When the reaction Mn* + WF6(g) → [1 W in Mn's place, with 4 F adsorbed]* + MnF2(g) at a top Mn atom (originally bonded to 5 O) on adsorbate-free MnO(100) (1.35 nm² cell) is calculated with ωB97M-V//r2SCAN+rVV10 (remark: not checked against measurements; the new atom lies far from the old one's site), the reaction energy for the conversion step is -0.94 eV. When the reaction Al* + 2 Zn(CH3)2(g) → [2 Zn in Al's place, with 1 CH3 adsorbed]* + Al(CH3)3(g) at a top Al atom (originally bonded to 3 O) on clean (0001)-oriented α-Al2O3 slab (1.37 nm² cell) is calculated with RPBE//r2SCAN+rVV10 (remark: not checked against measurements), the reaction energy for the conversion step is 2.16 eV.